Calculated properties

formula	system	theory	remark	result
Ga2O3 with an amorphous structure	Ga atom (bonded to 4 O; 3.12 Å from the defect) at interstitial H (charge +1; as a hydroxyl; nearest metals Ga at 2.5 Å, Ga at 2.5 Å, Ga at 2.7 Å, Ga at 2.9 Å and Ga at 3.1 Å)	DFT-r2SCAN	such values missed their lab check; a learned potential made the glass	C_Q(⁷¹Ga) -16.3 MHz; electric field gradient asymmetry parameter 0.56
amorphous mixed oxide of indium, gallium and zinc in the atomic proportions 1:4:1	Ga atom (bonded to 4 O; 2.58 Å from the defect) at an O vacancy holding two H (charge 0; as two H on metals; the missing O was bonded to 2 Ga and 1 Zn; nearest metals Ga at 1.8 Å, Ga at 2.4 Å, Zn at 2.6 Å, Ga at 3.0 Å and Ga at 3.6 Å)	HSE06 on r2SCAN geometries	such values missed their lab check; a learned potential made the glass; includes a lasting rearrangement of the glass	C_Q(⁷¹Ga) 18.9 MHz
a-GaZnO (Ga:Zn = 1:1)	Ga atom (bonded to 4 O; 3.28 Å from the defect) at an O vacancy holding two H (charge +2; as one H on metal and a hydroxyl; the missing O was bonded to 2 Ga and 1 Zn; nearest metals Ga at 1.5 Å, Zn at 2.4 Å, Ga at 2.5 Å, Zn at 3.1 Å and Zn at 3.3 Å)	DFT-r2SCAN	such values missed their lab check; a learned potential made the glass	C_Q(⁷¹Ga) 18.3 MHz; electric field gradient asymmetry parameter 0.26
a-GaZnO (Ga:Zn = 5:1)	Ga atom (bonded to 4 O; 2.40 Å from the defect) at an O vacancy holding two H (charge +2; as one H on metal and a hydroxyl; the missing O was bonded to 3 Ga; nearest metals Ga at 1.8 Å, Ga at 2.0 Å, Ga at 2.2 Å, Ga at 3.1 Å and Zn at 3.6 Å)	LAK on r2SCAN geometries	such values missed their lab check; a learned potential made the glass; the sign means little, as η is near 1	C_Q(⁷¹Ga) 12.3 MHz
amorphous In-Ga oxide (In:Ga = 1:5)	Ga atom (bonded to 4 O; 3.86 Å from the defect) at an O vacancy with one H 2.9 Å away (charge -1; as H on metal; the missing O was bonded to 4 Ga; the metals nearest to the vacant site are Ga at 1.4 Å, Ga at 1.5 Å, Ga at 2.4 Å, Ga at 3.5 Å and Ga at 3.8 Å)	LAK on r2SCAN geometries	such values missed their lab check; a learned potential made the glass; metals trap two of the electrons, and in HSE06 such forms are almost never as stable as charge +1	C_Q(⁷¹Ga) 13.7 MHz
a-GaZnO (Ga:Zn = 2:1)	Ga atom (bonded to 4 O; 2.42 Å from the defect) at an O vacancy holding two H (charge +2; as one H on metal and a hydroxyl; the missing O was bonded to 2 Ga and 2 Zn; nearest metals Ga at 1.9 Å, Zn at 1.9 Å, Ga at 2.4 Å, Zn at 2.5 Å and Zn at 3.3 Å)	DFT-r2SCAN	such values missed their lab check; a learned potential made the glass	C_Q(⁷¹Ga) 22.2 MHz; electric field gradient asymmetry parameter 0.69
amorphous mixed oxide of indium, gallium and zinc in the atomic proportions 2:1:1	Ga atom (bonded to 4 O; 3.53 Å from the defect) at an O vacancy with one H 2.1 Å away (charge -1; as H on metal; the missing O was bonded to 2 Ga and 1 Zn; the metals nearest to the vacant site are Ga at 1.6 Å, Zn at 1.9 Å, Ga at 1.9 Å, Ga at 2.7 Å and Zn at 3.4 Å)	DFT-r2SCAN	such values missed their lab check; a learned potential made the glass; it may ionize in a larger cell; metals trap two of the electrons, and in HSE06 such forms are almost never as stable as charge +1; the sign means little, as η is near 1	C_Q(⁷¹Ga) -4.7 MHz; electric field gradient asymmetry parameter 0.95
a-InGaO (In:Ga = 1:2)	Ga atom (bonded to 4 O; 3.68 Å from the defect) at an O vacancy (charge +2; the missing O was bonded to 2 In and 1 Ga; nearest metals Ga at 2.1 Å, In at 2.2 Å, In at 2.4 Å, Ga at 2.9 Å and Ga at 3.4 Å)	HSE06 on r2SCAN geometries	such values missed their lab check; a learned potential made the glass	C_Q(⁷¹Ga) 12.4 MHz
a-InGaO (In:Ga = 2:1)	Ga atom (bonded to 4 O and 1 H; to 5 O without the defect; 1.79 Å from the defect) at an O vacancy holding one H (charge +1; as H on metal; the missing O was bonded to 1 In and 2 Ga; nearest metals Ga at 1.8 Å, Ga at 2.0 Å, In at 2.6 Å, In at 3.3 Å and In at 3.3 Å)	HSE06 on r2SCAN geometries	such values missed their lab check; a learned potential made the glass	C_Q(⁷¹Ga) 27.3 MHz
amorphous mixed oxide of indium, gallium and zinc in the atomic proportions 1:3:2	Ga atom (bonded to 4 O; 3.88 Å from the defect) at interstitial H (charge +1; as a hydroxyl; nearest metals Ga at 2.3 Å, Ga at 2.4 Å, Zn at 2.5 Å, Zn at 2.9 Å and Ga at 3.1 Å)	LAK on r2SCAN geometries	such values missed their lab check; a learned potential made the glass; includes a lasting rearrangement of the glass	C_Q(⁷¹Ga) 13.2 MHz
a-InGaO (In:Ga = 3:1)	Ga atom (bonded to 4 O; 3.77 Å from the defect) at an O vacancy holding one H (charge +1; as H on metal; the missing O was bonded to 4 In; nearest metals In at 2.0 Å, In at 2.2 Å, In at 2.4 Å, In at 2.6 Å and In at 3.3 Å)	DFT-r2SCAN	such values missed their lab check; a learned potential made the glass	C_Q(⁷¹Ga) -26.8 MHz; electric field gradient asymmetry parameter 0.78
a-GaZnO (Ga:Zn = 1:2)	Ga atom (bonded to 4 O; 3.93 Å from the defect) at an O vacancy holding two H (charge +2; as one H on metal and a hydroxyl; the missing O was bonded to 1 Ga and 3 Zn; nearest metals Ga at 1.7 Å, Zn at 2.3 Å, Zn at 2.8 Å, Zn at 3.0 Å and Zn at 3.4 Å)	HSE06 on r2SCAN geometries	such values missed their lab check; a learned potential made the glass	C_Q(⁷¹Ga) 15.8 MHz